Computed values

When silver at an interstitial site (Ag_i) in orthorhombic Sc2TeS2 (space group Immm) is calculated with a hydrogen-like model (on r²SCAN+rVV10's band mass) (remark: a hydrogen-like estimate), the EC − ED is 0.03 eV and the deepest defect energy level (above the VBM or below the CBM, whichever is closer) is 0.03 eV.